crystal  symmetry  functional  states at the Fermi level per eV per atom of its element (Sr 4d)  states at the Fermi level per eV per atom of its element (Mn 3d)  states at the Fermi level per eV per atom of its element (Re 5d)  states at the Fermi level per eV per atom of its element (O 2p)
Sr2MnReO6  P21/c  r2SCAN+U  0.034  0.046  0.90  0.095